* GeZn2O3 (space group P3m1): MACE-MPA-0 (machine-learned potential) (remark: without LO-TO splitting) highest Γ-point phonon frequency 534 1/cm
* Ge3SiO8 (space group R-3): DFT (PBEsol) (remark: doubtful) harmonic average of the effective mass of holes over crystal directions 0.886 m0